A neutral P vacancy in In4N3P (P3m1) (32-atom cell) was studied in HSE06, where its density of states within about 0.4 eV of the Fermi energy equals 0.093 states/eV per atom.
the Sc-Zr-Bi compound ScZrBi (I4/mmm, #139) was studied in PBEsol, where its density of states within about 0.4 eV of the Fermi energy equals 0.922 states/eV per atom.